crystal; space group; case; experimental value; functional; calculated band gap [eV]
NbPd6Ga; P4/mmm, no. 123; with the lattice vectors of NbNi6Ga; -; HSE06; 0.0
CaPt3B2; P6/mmm; -; -; LDA; 0.0
spinel CdAl2O4; Fd-3m; -; -; GGA-PBEsol; 2.7
Fe6Al3V2Si; Cmmm, no. 65; -; -; GGA-PBEsol; 0.0
CuAl3P2Se2; P-4m2, no. 115; +1% (001) biaxial strain; -; HSE06; 1.9
BiAlF6; R-3, no. 148; external pressure of 16 GPa; -; r²SCAN; 5.6
MgCoGe; P4/nmm; +1.5% biaxial strain in the (001) plane; -; HSE06; 0.0
Zn3SnS2Se2; Cmmm, no. 65; -; -; r²SCAN; 0.0
ordered Hf0.5Ti0.5Mn2; F-43m, no. 216; -; -; GGA-PBEsol; 0.0
cubic BAs; F-43m, no. 216; -; band gap 1.82 eV (zincblende); LDA; 1.1
B1 BaO; -; -1% (001) biaxial strain; unstrained BaO (rocksalt, Fm-3m): band gap 4.0 eV; DD-r²SCANH; 4.1
LuC8; P6/mmm; on the lattice of LaC8; -; HSE06; 0.0
CdWN2; P63/mmc, no. 194; with the lattice vectors of ZnWN2; -; LDA; 0.3
ZrTiNbN3; Imm2, no. 44; -; -; PBEsol+DMFT; 0.0
VMoN; P4/nmm, no. 129; -; -; HSE06; 0.0
MnCuAl; P4/nmm, no. 129; -; -; HSE12; 0.0